DFT results

A neutral Ti-on-Hf antisite in HfTiN2 (P4/mmm) (32-atom cell) was studied in LDA, where its mean radial shift ⟨Δr⟩ of the defect's first neighbours (negative if inward) equals -0.028 Å and its maximum host-atom displacement equals 0.042 Å.